[r²SCAN+rVV10] Rb₂SnTeO₆ (space group P3̄1c), temperature: 300: r2SCAN BTE 4ph share of heat-carrying phonon scattering at T = 300 K = 7 %, κ-weighted median phonon MFP (r2SCAN, BTE, 300 K) = 18.4 nm